Q: What does DFT-r2SCAN give for the Σ85 (760)[001] symmetric tilt grain boundary in fcc Rh (remark: not checked against measurements; a lower structure may exist; may depend on the cell's size)?
A: The work of separation to the crystal's plain, relaxed faces is 4.29 J/m².

Q: What does DFT-r2SCAN give for the Σ17 (530)[001] symmetric tilt grain boundary in β-Sn (remark: not checked against measurements; r2SCAN puts another bulk phase lower; may depend on the cell's size; the boundary is a wide layer)?
A: The work of separation to the crystal's plain, relaxed faces is 0.74 J/m².

Q: What does DFT-r2SCAN give for the Σ51 [1-10](551) symmetric tilt boundary in a bicrystal of fcc silver (remark: not checked against measurements)?
A: The work of separation to the crystal's plain, relaxed faces is 1.67 J/m² and the work of cleaving the perfect crystal on the boundary's planes is 2.13 J/m².

Task: estimate the DFT-r2SCAN result for the Σ7 (0001) twist grain boundary in hcp Zr (remark: not checked against measurements; r2SCAN puts another bulk phase lower).
Answer: work of separation to the crystal's plain, relaxed faces 3.08 J/m²

Task: estimate the DFT-r2SCAN result for the Σ3 (55-1)/(117)[1-10] asymmetric tilt grain boundary in rock-salt TiN (remark: not checked against measurements; a lower structure may exist).
Answer: work of separation to the crystal's plain, relaxed faces 3.06 J/m²

Q: What does DFT-r2SCAN give for the rutile TiO2 (221)[1-10] symmetric tilt grain boundary (remark: not checked against measurements; may depend on the cell's size)?
A: The work of separation to the crystal's plain, relaxed faces is 2.02 J/m².

Task: estimate the DFT-r2SCAN result for (50-51)[1-210] symmetric tilt grain boundary in hcp Ru (remark: not checked against measurements).
Answer: work of separation to the crystal's plain, relaxed faces 5.06 J/m² and work of cleaving the perfect crystal on the boundary's planes 6.75 J/m²

Q: What does DFT-r2SCAN give for the Σ29 (730)[001] symmetric tilt grain boundary in diamond-cubic Si (remark: not checked against measurements)?
A: The work of separation to the crystal's plain, relaxed faces is 2.79 J/m² and the work of cleaving the perfect crystal on the boundary's planes is 3.36 J/m².